* gaseous AsMe2(OiPr): PBE0-D3(BJ) As-C internuclear separation (center-ligand) 1.949 Å, As-O internuclear separation (center-ligand) 1.805 Å, IAO atomic charge at the As centre 0.79 e, central-atom As charge from Bader charge analysis 1.19 e